ZrTiSn (P4/nmm, tetragonal), (001) slab, 7.7 Å slab by HSE12 -> calculated band gap 0.00 eV